DFT results

Q: What does HSE give for SnNi in P6_3/mmc (+0.75% axial strain in the [0001] direction)?
A: The calculated band gap is 0.00 eV.

Q: What does GGA-PBEsol give for SnSrNa2Br6 in R3 (remark: without LO-TO splitting)?
A: The top optical phonon is 157 cm-1.

Task: estimate the LAK result for dinickel boride (Ni2B) in I4/mcm ((001) in-plane biaxial strain of -2%).
Answer: density of states within about 0.2 eV of the Fermi level 0.534 states/eV per atom

Task: estimate the SevenNet-l3i5 (machine-learned potential) result for ZrHf4N4 in I4/m (remark: without LO-TO splitting).
Answer: top optical phonon 460 cm-1

Q: What does TPSS give for MoZrSe3Te in P3m1?
A: The density of states within about 0.2 eV of the Fermi level is 0.403 states/eV per atom.

Q: What does BEEF-vdW give for InAlK2Te4 in I-42m?
A: The volume is 35.6 Å³/atom.

Q: What does r²SCAN give for Ba2AsI in R-3m?
A: The density is 4.687 g/cm³, the mean distance to the nearest neighbour is 3.383 Å, the lattice constant a is 4.841 Å, the lattice constant c is 24.95 Å and the mean distance from the As site to its 6 nearest neighbours is 3.268 Å.

Task: estimate the r2SCAN+rVV10 result for TaK2SBr5 in I4mm.
Answer: volume 30.1 Å³/atom

Q: What does r²SCAN give for SnGe in P3m1 ((11-20) in-plane biaxial strain of +1.5%)?
A: The strain normal to the (11-20) plane is -0.705 %.

Task: estimate the HSE result for ZnMg4Se5 in R3m (lattice parameters set to Mg4ZnS5 values) (remark: without LO-TO splitting).
Answer: top optical phonon 394 cm-1

Q: What does GGA-PBEsol give for Sr2Y2AgAuSe6 in Amm2?
A: The energy of formation is -1.51 eV/atom.

Task: estimate the GLLB-SC result for solid hydrogen peroxide (HO).
Answer: calculated smallest direct gap 8.109 eV

Task: estimate the GGA-PBEsol result for AlTiIrW in F-43m (lattice parameters set to NbIrTiAl values).
Answer: density of states within about 0.2 eV of the Fermi level 1.273 states/eV per atom, mean Fermi velocity 2.970 10⁵ m/s, spin polarisation near the Fermi level -5.03 % and largest spin moment on one atom 0.320 μB

Task: estimate the GGA-PBEsol result for Mg2Zn2SeTe3 in R3m (+1% axial strain in the [11-20] direction) (remark: without LO-TO splitting).
Answer: top optical phonon 287 cm-1

Q: What does r²SCAN give for delafossite silver aluminium oxide in R-3m (shear strain of +4.5% between the [0001] and [11-20] directions)?
A: The lowest optical phonon at the zone centre (negative if imaginary) is 94.53 cm⁻¹, the mean electronic relative permittivity is 5.298 and the long-wavelength refractive index (mean over directions) is 2.302.

Q: What does r²SCAN give for Ti2HfMg3N6 in C2/m?
A: The mean distance from Ti to its 6 nearest neighbours is 2.103 Å.